CH2C(OH)CHCO_ads on rhodium (100)
functional: rev-vdW-DF2
remark: this method missed its lab check on binding energies
Gibbs adsorption energy within the harmonic approximation at 200 °C and 10 Pa: -1.95 eV
Gibbs adsorption energy within the harmonic approximation at 300 °C and 10 Pa: -1.63 eV
Gibbs adsorption energy within the harmonic approximation at 400 °C and 10 Pa: -1.31 eV

Al(CH3CH(CH2)CH3)2(EtCp) adsorbed on Al-terminated NiAl(100)
functional: rev-vdW-DF2
remark: this method missed its lab check on binding energies; a bond is so stretched that an adsorbate may be little more than its pieces; an adsorbate's ring lies on the surface, and has nearly left its metal; some starts fell apart, so it may be short-lived
Gibbs adsorption energy within the harmonic approximation at 200 °C and 10 Pa: -1.36 eV
Gibbs adsorption energy within the harmonic approximation at 300 °C and 10 Pa: -1.01 eV
Gibbs adsorption energy within the harmonic approximation at 400 °C and 10 Pa: -0.66 eV

AlH2(acac) adsorbed on Al/Ru-terminated RuAl(110), acac: acetylacetonate
functional: rev-vdW-DF2
remark: this method missed its lab check on binding energies
Gibbs adsorption energy within the harmonic approximation at 200 °C and 10 Pa: -2.39 eV
Gibbs adsorption energy within the harmonic approximation at 300 °C and 10 Pa: -2.11 eV
Gibbs adsorption energy within the harmonic approximation at 400 °C and 10 Pa: -1.84 eV

CHCNH2 adsorbed on Al/Cu-terminated θ-CuAl2(101)
functional: r²SCAN+rVV10//rev-vdW-DF2
remark: the same calculation in rev-vdW-DF2 missed its lab check on binding energies
Gibbs adsorption energy within the harmonic approximation at 200 °C and 10 Pa: -1.36 eV
Gibbs adsorption energy within the harmonic approximation at 300 °C and 10 Pa: -1.08 eV
Gibbs adsorption energy within the harmonic approximation at 400 °C and 10 Pa: -0.80 eV